Computed values

Q: What does RPBE on rescaled rev-vdW-DF2 geometries give for one tin atom incorporated on the ruthenium sublattice of RuAl at 4.2 Å below the Al/Ru-terminated (110) face (remark: the same calculation in rev-vdW-DF2 missed its lab check on pure metals)?
A: The substitution energy (Sn taken from solid α-Sn, Ru returned to solid Ru) is 1.47 eV.

Q: What does BEEF-vdW on rescaled rev-vdW-DF2 geometries give for one Nb atom replacing one Si atom 1.9 Å under the Si-terminated (101̄2) face of TaSi₂ (remark: the same calculation in rev-vdW-DF2 missed its lab check on pure metals)?
A: The substitution energy (Nb taken from solid Nb, Si returned to solid Si) is 1.76 eV and the segregation energy (from the like site 4.2 Å deep, negative if this site is favored) is -0.11 eV.

Q: What does RPBE on r2SCAN geometries give for substitutional In on the W site in amorphous W₄N (arithmetic mean over sites) (remark: not checked against measurements; a learned potential made the glass)?
A: The substitution energy (against bulk In and bulk W) is 1.54 eV.

Task: estimate the r²SCAN result for substitutional Sb on the Ta site in amorphous Ta₄₀W₃₅Si₂₅ (arithmetic mean over sites) (remark: not checked against measurements; a learned potential made the glass; only 2 sites gave a value).
Answer: substitution energy (against bulk Sb and bulk Ta) 2.37 eV

Q: What does r2SCAN+rVV10 on rescaled rev-vdW-DF2 geometries give for one silver atom incorporated on the titanium sublattice of TiSi at 5.1 Å below the Si/Ti-terminated (210) face (in the b < c < a setting) (remark: the same calculation in rev-vdW-DF2 missed its lab check on pure metals)?
A: The substitution energy (Ag taken from solid Ag, Ti returned to solid Ti) is 3.55 eV.

Q: What does BEEF-vdW on rescaled rev-vdW-DF2 geometries give for one Ir atom replacing one Al atom 5.3 Å under the Al-terminated (110) face of Al₃Ta (remark: the same calculation in rev-vdW-DF2 missed its lab check on pure metals)?
A: The substitution energy (Ir taken from solid Ir, Al returned to solid Al) is -0.15 eV.

Q: What does rev-vdW-DF2 give for the Ir_Ti point defect 4.2 Å beneath the Al-terminated (110) surface of γ-TiAl (Miller indices refer to the four-atom cell) (remark: this method missed its lab check on pure metals)?
A: The substitution energy (Ir taken from solid Ir, Ti returned to solid Ti) is -0.48 eV.

Task: estimate the r2SCAN+rVV10 on rescaled rev-vdW-DF2 geometries result for the (101̄0) face of ruthenium with one cobalt atom incorporated substitutionally in its first atomic layer (remark: the same calculation in rev-vdW-DF2 missed its lab check on pure metals; its moment differs between functionals, so its structure may too).
Answer: substitution energy (Co taken from ferromagnetic solid Co, Ru returned to solid Ru) -0.32 eV

Q: What does BEEF-vdW on rescaled rev-vdW-DF2 geometries give for substitutional Ti on the Ta site 0.6 Å below the N-terminated ε-TaN(101̄1) surface (remark: the same calculation in rev-vdW-DF2 missed its lab check on pure metals)?
A: The substitution energy (Ti taken from solid Ti, Ta returned to solid Ta) is -1.31 eV and the segregation energy (from the like site 3.7 Å deep, negative if this site is favored) is -0.28 eV.

Task: estimate the r²SCAN result for substitutional Ta on the Ru site in amorphous Ru₅₀Ti₅₀ (arithmetic mean over sites) (remark: not checked against measurements; a learned potential made the glass).
Answer: substitution energy (against bulk Ta and bulk Ru) 0.73 eV

Task: estimate the rev-vdW-DF2 result for Nb_Cu in Cu(110) (site depth 2.5 Å) (remark: this method missed its lab check on pure metals).
Answer: substitution energy (Nb taken from solid Nb, Cu returned to solid Cu) 1.02 eV and segregation energy (from the like site 3.7 Å deep, negative if this site is favored) -0.16 eV

Q: What does rev-vdW-DF2 give for Ta in place of one Si atom 5.4 Å below the Si-terminated C49-TiSi2(021) surface (axes a < c < b) (remark: this method missed its lab check on pure metals; the real surface would probably be partly covered by its own adatoms)?
A: The substitution energy (Ta taken from solid Ta, Si returned to solid Si) is 1.45 eV.

Task: estimate the BEEF-vdW on rescaled rev-vdW-DF2 geometries result for Pd_Rh in Rh(110) (site depth 4.0 Å) (remark: the same calculation in rev-vdW-DF2 missed its lab check on pure metals).
Answer: substitution energy (Pd taken from solid Pd, Rh returned to solid Rh) 0.30 eV and segregation energy (from the like site 5.2 Å deep, negative if this site is favored) -0.01 eV

Task: estimate the r2SCAN+rVV10 on rescaled rev-vdW-DF2 geometries result for Nb_Al in Al(111) (site depth 2.4 Å) (remark: the same calculation in rev-vdW-DF2 missed its lab check on pure metals).
Answer: substitution energy (Nb taken from solid Nb, Al returned to solid Al) -0.90 eV and segregation energy (from the like site 4.7 Å deep, negative if this site is favored) 0.37 eV

Q: What does BEEF-vdW on rescaled rev-vdW-DF2 geometries give for one In atom filling a single Zr vacancy 4.3 Å beneath the Si-terminated (021) facet of ZrSi₂ (axes labelled so that c < a < b) (remark: the same calculation in rev-vdW-DF2 missed its lab check on pure metals)?
A: The substitution energy (In taken from gaseous InH3 minus 3/2 H2, Zr returned to solid Zr) is 3.07 eV.

Q: What does PBEsol on r2SCAN geometries give for Nb on Ta's site in amorphous Ta50N32O18 (mean over sites) (remark: not checked against measurements; a learned potential made the glass)?
A: The substitution energy (against bulk Nb and bulk Ta) is -0.12 eV.

Q: What does rev-vdW-DF2 give for one Pd atom replacing one Si atom 3.1 Å under the Si-terminated (011) face of PtSi (unit cell with b < a < c) (remark: this method missed its lab check on pure metals)?
A: The substitution energy (Pd taken from solid Pd, Si returned to solid Si) is 1.11 eV and the segregation energy (from the like site 5.1 Å deep, negative if this site is favored) is 0.17 eV.

Task: estimate the RPBE on rescaled rev-vdW-DF2 geometries result for Nb in place of one Ni atom 3.4 Å below the ferromagnetic Ni(100) surface (remark: the same calculation in rev-vdW-DF2 missed its lab check on pure metals).
Answer: substitution energy (Nb taken from solid Nb, Ni returned to ferromagnetic solid Ni) -0.68 eV and segregation energy (from the like site 5.2 Å deep, negative if this site is favored) 0.02 eV

Q: What does r2SCAN+rVV10 on rescaled rev-vdW-DF2 geometries give for Pd in place of one Si atom in the top plane of the Si-terminated hexagonal MoSi2(10-11) surface (remark: the same calculation in rev-vdW-DF2 missed its lab check on pure metals)?
A: The substitution energy (Pd taken from solid Pd, Si returned to solid Si) is 0.53 eV and the segregation energy (from the like site 4.5 Å deep, negative if this site is favored) is -1.00 eV.

Q: What does RPBE on r2SCAN geometries give for Sb on Ti's site in amorphous Ti47N33O20 (mean over sites) (remark: not checked against measurements; a learned potential made the glass)?
A: The substitution energy (against bulk Sb and bulk Ti) is 5.46 eV.

Task: estimate the PBEsol on r2SCAN geometries result for substitutional Be on the Ru site in amorphous Ru₅₀Zr₅₀ (arithmetic mean over sites) (remark: not checked against measurements; a learned potential made the glass).
Answer: substitution energy (against bulk Be and bulk Ru) 0.30 eV

Q: What does PBEsol on r2SCAN geometries give for substitutional Hf on the Ta site in amorphous Ta₄₀W₃₅Si₂₅ (arithmetic mean over sites) (remark: not checked against measurements; a learned potential made the glass; only 2 sites gave a value)?
A: The substitution energy (against bulk Hf and bulk Ta) is -0.10 eV.

Q: What does RPBE on r2SCAN geometries give for substitutional Re on the Ti site in amorphous Ti₄₂Si₈N₅₀ (arithmetic mean over sites) (remark: not checked against measurements; a learned potential made the glass)?
A: The substitution energy (against bulk Re and bulk Ti) is 3.03 eV.

Task: estimate the PBEsol on r2SCAN geometries result for substitutional Bi on the Ni site in amorphous Ni₆₀Nb₄₀ (arithmetic mean over sites) (remark: not checked against measurements; a learned potential made the glass; only 2 sites gave a value).
Answer: substitution energy (against bulk Bi and bulk Ni) 1.95 eV